We ran LAK on Sb substituting for Sn in Ti2Sn in P63/mmc (25% Sb) and found that its density of states N(E) averaged over approximately E_F ± 0.4 eV is 0.917 states/eV per atom. When the CdZnS2(110) surface in No. 33 (t_film = 10.3 Å) is calculated with r2SCAN, the surface energy is 0.73 J m⁻². We ran r2SCAN on Ag2BiSbSe4 in Imma and found that its formation energy per atom is -0.26 eV atom⁻¹. We ran HSE03 on the (10-10) surface of MgLaCu2 in P63/mmc (11.9 Å film) (remark: doubtful: it includes the strain energy of another functional's geometry) and found that its surface energy is 1.22 J m⁻².